First-principles data

formula & system & functional & remark & result \\
\hline
amorphous HfO2 with 6.7 OH per nm² & reaction [C3H4F3S]* + HfCl4 → Cl* + [C3H4F3S]HfCl3 at a full inhibitor layer of CF3C2H4SH (bound by CF3C2H4SH + OH* → C3H4SF3* + H2O; 3.3 per nm²), less one molecule per cell,, 1.19 nm² cell, gas at 10 Pa & transition-state theory on rev-vdW-DF2//r2SCAN+rVV10 & not checked against measurements; from a constrained structure, not a true saddle; in the adsorbed product the ligand only bridges to the surface; one patch of a glass that a learned potential made; the constraint may raise the top; the products lie above the transition state; with estimated vibrations & log10 of the net rate per site in s⁻¹ at 150 °C, ignoring competing reactions -6.4; log10 of the net rate per site in s⁻¹ at 250 °C, ignoring competing reactions -3.5; log10 of the net rate per site in s⁻¹ at 350 °C, ignoring competing reactions -2.9 \\
amorphous SiO$_{2}$ with 4.1 OH per 100 Å² of surface & reaction O-H* + NiCp2 → O-Ni(C5H5)* + CpH (NiCp2 = bis(cyclopentadienyl)nickel), lateral cell area 1.45 nm², under 10 Pa of gas & transition-state theory on HSE06-D3(BJ)//r2SCAN+rVV10 & r2SCAN+rVV10 missed its lab check on sticking probabilities; one patch of a glass that a learned potential made; the adsorbed and transition states count from slightly different forms of the surface; the reference surface relaxed to a lower form; the slab has a lower form & log10 of the net rate per site in s⁻¹ at 150 °C, ignoring competing reactions -1.1; log10 of the net rate per site in s⁻¹ at 250 °C, ignoring competing reactions -0.9; log10 of the net rate per site in s⁻¹ at 350 °C, ignoring competing reactions -0.7; log10 of the net rate per site in s⁻¹ at 450 °C, ignoring competing reactions -0.6 \\
clean (111) facet of Cu & reaction [C11H19O2]* + Ru(tmm)(CO)3 → [C11H19O2]Ru(tmm)(CO)2* + CO (Ru(tmm)(CO)3 = tricarbonyl(trimethylenemethane)ruthenium) at a full inhibitor layer of 2,2,6,6-tetramethyl-3,5-heptanedione (enol) (bound by Hthd → C11H19O2* + ½ H2; 1.3 per nm²), lateral cell area 1.48 nm², under 10 Pa of gas & transition-state theory on r2SCAN+rVV10 & not checked against measurements; from a constrained structure, not a true saddle; with estimated vibrations & log10 of the net rate per site in s⁻¹ at 150 °C, ignoring competing reactions -17.4; log10 of the net rate per site in s⁻¹ at 250 °C, ignoring competing reactions -14.3; log10 of the net rate per site in s⁻¹ at 350 °C, ignoring competing reactions -12.1 \\
clean (0001) facet of Ru & reaction Ru(acac)2(CO)2 → Ru(acac)2(CO)* + CO* (Ru(acac)2(CO)2 = bis(acetylacetonato)dicarbonylruthenium) at a full inhibitor layer of butanethiol (bound by BuSH → C4H9S* + ½ H2; 5.7 per nm²), less one molecule per cell,, lateral cell area 1.57 nm², under 10 Pa of gas & transition-state theory on optB88-vdW//r2SCAN+rVV10 & not checked against measurements; a higher saddle may lie on the way; a product has no bond to the surface, and might desorb; from a constrained structure, not a true saddle; other bonds change too; the inhibitors move aside, over an unknown barrier; the product can fall back, so it assumes a further step that takes 1 s; with estimated vibrations & log10 of the net rate per site in s⁻¹ at 150 °C, ignoring competing reactions -34.0; log10 of the net rate per site in s⁻¹ at 250 °C, ignoring competing reactions -30.5; log10 of the net rate per site in s⁻¹ at 350 °C, ignoring competing reactions -28.1 \\
bare (100) face of TiN & reaction [C4H10N]* + Mo(CO)6 → [C4H10N]Mo(CO)5* + CO at a full inhibitor layer of butylamine (bound by BuNH2 → C4H10N* + ½ H2; 5.6 per nm²), less one molecule per cell,, lateral cell area 1.78 nm², under 10 Pa of gas & transition-state theory on optB88-vdW//r2SCAN+rVV10 & not checked against measurements; from a constrained structure, not a true saddle; with estimated vibrations & log10 of the net rate per site in s⁻¹ at 150 °C, ignoring competing reactions -17.1; log10 of the net rate per site in s⁻¹ at 250 °C, ignoring competing reactions -14.2; log10 of the net rate per site in s⁻¹ at 350 °C, ignoring competing reactions -12.2 \\
amorphous Ta2O5 with 4.7 OH per nm², carrying the product of O-H* + MoOF4 → O-MoOF3* + HF & reaction MoOF3* + H2 → MoHF3(OH)*, 1.27 nm² cell, gas at 10 Pa & transition-state theory on optB88-vdW//r2SCAN+rVV10 & not checked against measurements; one patch of a glass that a learned potential made; the precursor's own reaction is doubtful; the product can fall back, so it assumes a further step that takes 1 s; the slab has a lower form; with estimated vibrations & log10 of the net rate per site in s⁻¹ at 150 °C, ignoring competing reactions -25.0; log10 of the net rate per site in s⁻¹ at 250 °C, ignoring competing reactions -22.2; log10 of the net rate per site in s⁻¹ at 350 °C, ignoring competing reactions -20.2; log10 of the net rate per site in s⁻¹ at 450 °C, ignoring competing reactions -18.8 \\
(NH$_{2}$ + H)/Si(100)-(2×1) (1 NH$_{2}$ and 1 H per dimer, all NH$_{2}$ on the same side of the row) & reaction Si-H* + MoOCl4 → Si-(MoOCl4·H)*, lateral cell area 1.18 nm², under 10 Pa of gas & transition-state theory on rev-vdW-DF2//r2SCAN+rVV10 & this method missed its lab check on sticking probabilities; an electron probably moves on adsorption; the product can fall back, so it assumes a further step that takes 1 s; with estimated vibrations & log10 of the net rate per site in s⁻¹ at 150 °C, ignoring competing reactions -7.6; log10 of the net rate per site in s⁻¹ at 250 °C, ignoring competing reactions -7.8; log10 of the net rate per site in s⁻¹ at 350 °C, ignoring competing reactions -8.9; log10 of the net rate per site in s⁻¹ at 450 °C, ignoring competing reactions -9.7 \\
clean (110) facet of Mo & reaction [C5H14NSi]* + Si(OH)(OtBu)3 → OH* + [C5H14NSi]Si(OtBu)3* (Si(OH)(OtBu)3 = tris(tert-butoxy)(hydroxy)silane) at a full inhibitor layer of (dimethylamino)trimethylsilane (bound by SiMe3(NMe2) → SiC5H14N* + ½ H2; 2.0 per nm²), lateral cell area 1.54 nm², under 10 Pa of gas & transition-state theory on optB88-vdW//r2SCAN+rVV10 & not checked against measurements; from a constrained structure, not a true saddle; the final products' energy is unknown; with estimated vibrations & log10 of the net rate per site in s⁻¹ at 150 °C, ignoring competing reactions -38.1; log10 of the net rate per site in s⁻¹ at 250 °C, ignoring competing reactions -31.5; log10 of the net rate per site in s⁻¹ at 350 °C, ignoring competing reactions -27.0 \\
clean (110) facet of W & reaction [C4H9S]* + HfCp2Cl2 → Cl* + [C4H9S]Hf(C5H5)2Cl (HfCp2Cl2 = dichlorobis(cyclopentadienyl)hafnium) at a full inhibitor layer of butanethiol (bound by BuSH → C4H9S* + ½ H2; 6.1 per nm²), less one molecule per cell,, lateral cell area 1.48 nm², under 10 Pa of gas & transition-state theory on rev-vdW-DF2//r2SCAN+rVV10 & not checked against measurements; from a constrained structure, not a true saddle; the final products' energy is unknown; the reference layer relaxed to a lower form; with estimated vibrations & log10 of the net rate per site in s⁻¹ at 150 °C, ignoring competing reactions -56.0; log10 of the net rate per site in s⁻¹ at 250 °C, ignoring competing reactions -45.7; log10 of the net rate per site in s⁻¹ at 350 °C, ignoring competing reactions -38.6 \\
amorphous Si$_{3}$N$_{4}$ with F and NH surface densities of 4.3 and 4.3 nm⁻², respectively & reaction RuCp2 → Ru(C5H5)* + C5H5* (opening one of the surface's Si-N bonds; RuCp2 = bis(cyclopentadienyl)ruthenium), lateral cell area 1.16 nm², under 10 Pa of gas & transition-state theory on optB88-vdW//r2SCAN+rVV10 & r2SCAN+rVV10 missed its lab check on sticking probabilities; a higher saddle may lie on the way; crowded by its periodic images; its edge-sharing tetrahedra may be unusually reactive; one patch of a glass that a learned potential made; the product can fall back, so it assumes a further step that takes 1 s; the saddle covers only part of the step; the slab has a lower form; with estimated vibrations & log10 of the net rate per site in s⁻¹ at 150 °C, ignoring competing reactions -32.0; log10 of the net rate per site in s⁻¹ at 250 °C, ignoring competing reactions -28.3; log10 of the net rate per site in s⁻¹ at 350 °C, ignoring competing reactions -25.8; log10 of the net rate per site in s⁻¹ at 450 °C, ignoring competing reactions -24.0 \\
wurtzite CoO(0001) with 5.7 bridging OH per nm² (a model of cobalt's native oxide) & reaction O-[C6H11]* + HfCl4 → O-HfCl3* + [C6H11]Cl at a full inhibitor layer of 3-hexyne (bound by hexyne + H* → C6H11*; 2.8 per nm²), 1.40 nm² cell, gas at 10 Pa & transition-state theory on rev-vdW-DF2//r2SCAN+rVV10 & not checked against measurements; from a constrained structure, not a true saddle; the final products' energy is unknown; this method nearly closes the oxide's gap; with estimated vibrations & log10 of the net rate per site in s⁻¹ at 150 °C, ignoring competing reactions -32.8; log10 of the net rate per site in s⁻¹ at 250 °C, ignoring competing reactions -26.7; log10 of the net rate per site in s⁻¹ at 350 °C, ignoring competing reactions -22.5 \\
amorphous Al2O3 with 7.2 OH per nm² & reaction O-[C5H10F3Si]* + MoO2Cl2 → O-MoOCl2(O[C5H10F3Si])* at a full inhibitor layer of (dimethylamino)dimethyl(3,3,3-trifluoropropyl)silane (bound by SiMe2(C2H4CF3)(NMe2) + H* → SiC5H10F3* + C2H7N; 1.8 per nm²), 1.11 nm² cell, gas at 10 Pa & transition-state theory on ωB97M-V//r2SCAN+rVV10 & not checked against measurements; one patch of a glass that a learned potential made; the product can fall back, so it assumes a further step that takes 1 s; the slab has a lower form; with estimated vibrations & log10 of the net rate per site in s⁻¹ at 250 °C, ignoring competing reactions -8.7; log10 of the net rate per site in s⁻¹ at 400 °C, ignoring competing reactions -10.0; log10 of the net rate per site in s⁻¹ at 550 °C, ignoring competing reactions -11.0 \\
amorphous MoO$_{3}$ with 4.1 OH/nm² (model of the native oxide on Mo) & reaction O-[C4H12NSi]* + MoO2Cl2 → O-MoOCl2(O[C4H12NSi])* at a full inhibitor layer of bis(dimethylamino)dimethylsilane (bound by SiMe2(NMe2)2 + H* → SiC4H12N* + C2H7N; 2.0 per nm²), lateral cell area 1.46 nm², under 10 Pa of gas & transition-state theory on optB88-vdW//r2SCAN+rVV10 & not checked against measurements; one patch of a glass that a learned potential made; the product can fall back, so it assumes a further step that takes 1 s; with estimated vibrations & log10 of the net rate per site in s⁻¹ at 250 °C, ignoring competing reactions -9.0; log10 of the net rate per site in s⁻¹ at 400 °C, ignoring competing reactions -9.7; log10 of the net rate per site in s⁻¹ at 550 °C, ignoring competing reactions -10.5 \\